Calculated properties

| formula | symmetry | functional | remark | m_h* (G0W0, heaviest direction) [m0] |
|---|---|---|---|---|
| Mg2InSbTe2 | P6_3mc | G0W0 from r2SCAN | or more | 50 |